DFT results

HSE06 predicts that substitutional Rh on the Li site (RhLi) in ferroelectric LiTaO3 has a shortest Rh–O separation, defect charge +2 of 2.01 angstrom, a distance of the Rh atom from the lattice site, charge +2 of 0.31 angstrom, a shortest Rh–O separation, defect charge +1 of 2.06 angstrom, a distance of the Rh atom from the lattice site, charge +1 of 0.30 angstrom, a shortest Rh–O separation, defect charge 0 of 2.25 angstrom and a distance of the Rh atom from the lattice site, charge 0 of 0.24 angstrom.